Compound	Space group	Theory	Result
skutterudite Sn$_{3}$Ir$_{2}$Se$_{3}$	-	r2SCAN shifted to the HSE06 gap	refractive index at long wavelengths 3.63; electronic permittivity 13.2; refractive index at 589 nm 4.38; birefringence at long wavelengths 0.009; birefringence at 589 nm 0.017; onset of direct absorption at 1 per μm 1.22 eV
LaAsO$_{3}$	#11	r2SCAN shifted to the HSE06 gap	refractive index at long wavelengths 2.09; electronic permittivity 4.38; refractive index at 589 nm 2.15; birefringence at long wavelengths 0.049; birefringence at 589 nm 0.054; Abbe number 29